DFT results

We ran LDA on trigonal dinickel phosphide (space group P31m) and found that its density of states within about 0.4 eV of the Fermi energy is 0.563 states/eV per atom.

When a neutral Ti vacancy in TiNi5 (space group F-43m) (24-atom cell) is calculated with WC, the density of states within about 0.4 eV of the Fermi energy is 1.351 states/eV per atom.

We ran LDA on triclinic Si5C3 (space group P1) and found that its density of states within about 0.4 eV of the Fermi energy is 0.107 states/eV per atom.

When Pt3PdGeSi3 (space group Pm) is calculated with r²SCAN, the density of states within about 0.4 eV of the Fermi energy is 0.256 states/eV per atom.

When a sheet of TaMoS4 is calculated with PBEsol, the density of states within about 0.4 eV of the Fermi energy is 0.431 states/eV per atom.

When Cd substituting for Pb in Ga4PbSi (space group R3m) (1 in 4) is calculated with WC, the density of states within about 0.4 eV of the Fermi energy is 0.402 states/eV per atom.

When face-centered cubic palladium is calculated with PBEsol (remark: doubtful), the density of states within about 0.4 eV of the Fermi energy is 1.620 states/eV per atom.

When an As-for-Si substitution (AsSi) (site 7 of 8) in monoclinic HfTi3Si4 (space group Pm) (6.25% As substitution) is calculated with PBEsol, the density of states within about 0.4 eV of the Fermi energy is 0.389 states/eV per atom.

We ran optB88-vdW on Hf substituting for Zr in ZrTiSi2 (space group Pmc21) (25% Hf) and found that its density of states within about 0.4 eV of the Fermi energy is 0.383 states/eV per atom.

We ran LDA on tetragonal Ta3Al5 (space group P4/mmm) and found that its density of states within about 0.4 eV of the Fermi energy is 0.445 states/eV per atom.

When Fe0.5Ni0.5 (alloy, Fm-3m) is measured, the ordered moment is 2.6 μB (for Fe, neutron diffraction and magnetometry). When orthorhombic NiFe (space group Fmmm) is calculated with PBE, the density of states within about 0.4 eV of the Fermi energy is 0.977 states/eV per atom, the spin polarization near the Fermi level is -33.92 % and the maximum site-projected spin moment is 2.616 μ_B.

When cubic Mg3CuO4 (space group Pm-3m) is calculated with PBE, the density of states within about 0.4 eV of the Fermi energy is 0.178 states/eV per atom.